GGA-PBEsol run on NbVAu8 in Cmmm finished: lowest optical phonon at the zone centre (negative if imaginary) = 46.95 cm⁻¹
HSE06 run on Ti4RuPd in P4/mmm, -1% biaxial strain in the (001) plane finished: lowest optical phonon at the zone centre (negative if imaginary) = 106.8 cm⁻¹